{"formula": "CoNiTi₂O₆", "sg": "R3, #146", "xc": "rigid-ion Morse (force field)", "remark": "not the ground state", "mean atomic volume [A^3/atom]": 10.5}
{"formula": "Sc3Ga2AlN6", "sg": "Cm", "xc": "MACE-MPA-0 (machine-learned potential)", "mean atomic volume [A^3/atom]": 12.8}
{"formula": "In5GaAl2As8", "sg": "Pm", "xc": "PET-OMat-S (machine-learned potential)", "mean atomic volume [A^3/atom]": 27.2}
{"formula": "Pd₂Au₃Cu₂Si₃", "sg": "P2/m, #10", "xc": "PET-OMat-S (machine-learned potential)", "mean atomic volume [A^3/atom]": 15.8}
{"formula": "NbSiC₂", "sg": "P6₃mc, #186", "xc": "DFT (LDA)", "mean atomic volume [A^3/atom]": 11.9}
{"formula": "TaNb₂VO₈", "sg": "C222, #21", "xc": "SevenNet-0 (machine-learned potential)", "remark": "doubtful: it relaxed to a cell whose proportions differ from the given one's by over 8%", "mean atomic volume [A^3/atom]": 13.4}
{"formula": "Sn₄S₅Se₃", "sg": "R3m, #160", "xc": "DFT-PBE", "mean atomic volume [A^3/atom]": 25.9}
{"formula": "LiFeO2", "sg": "I41/amd", "xc": "DFT-PBEsol", "mean atomic volume [A^3/atom]": 8.1}